Calculated properties

compound, symmetry, functional, result
Al4CoFe, P4/mmm, LDA, magnetization M 0.03 μB per atom
Cd2Mg4S2SeTe3, Cm, PET-OMAD-S (machine-learned potential), Debye temperature from elastic wave velocities 198.7 K